| Compound | Symmetry | Functional | Real relative permittivity (n² − k²) at 633 nm | ε2 at 633 nm |
|---|---|---|---|---|
| Y3In5 | Cmmm | r2SCAN | -3.0 | 22 |
| ZrAuSn2 | P4/nmm | r2SCAN | 1.2 | 33 |
| Ba2Ga7Al | P-4m2 | r2SCAN | 4.1 | 30 |
| Rh2IrPt | Pmmm | r2SCAN | -32 | 31 |
| Sc4Pd2AgZn | R-3m | r2SCAN | -3.1 | 5.5 |
| Y6Zn5Ga | Cmmm | r2SCAN | 3.6 | 20 |
| Pt3Au2 | R-3m | r2SCAN | -14 | 19 |
| Mg3Au2Sn | P4/mmm | r2SCAN | -25 | 11 |
| Yb3GaC | Pm-3m | r2SCAN | 4.7 | 11 |
| Y3ZrIr8 | R3m | r2SCAN | -8.1 | 46 |
| La2PdSn3 | Cm | r2SCAN | -1.9 | 22 |
| YZrGa | I4/mmm | r2SCAN | -5.6 | 12 |